DFT results

r²SCAN+rVV10 gives layered hexagonal (held flat) GaN with Hf on 12.5% of the cation sites and compensating vacancies on 4.17% of the cation sites (stress-free, one quasi-random Ga40Hf6N48 cell) an average Bader charge of Ga of 1.70 e, an average Bader charge of Hf of 2.38 e and an average Bader charge of N of -1.71 e.
r²SCAN+rVV10 predicts that rock salt GaN with Ca on 16.7% of the cation sites and Hf on 16.7% of the cation sites (stress-free, one quasi-random Ga32Ca8Hf8N48 cell) has an average Bader charge of Ga of 1.62 e, an average Bader charge of Hf of 2.43 e, an average Bader charge of Ca of 1.47 e and an average Bader charge of N of -1.73 e.
r²SCAN+rVV10 gives wurtzite GaN co-doped with Ca (16.7% of cation sites) and Si (16.7% of cation sites) ((0001) film, -2% biaxial strain, one Ga$_{32}$Ca$_{8}$Si$_{8}$N$_{48}$ SQS) an average Bader charge of Ga of 1.65 e, an average Bader charge of Ca of 1.44 e, an average Bader charge of Si of 3.14 e and an average Bader charge of N of -1.86 e.
DFT (r2SCAN) predicts that a random zinc-blende GaAs0.917Bi0.083 alloy has an average Bader charge of Ga of 0.73 e, an average Bader charge of As of -0.76 e and an average Bader charge of Bi of -0.36 e.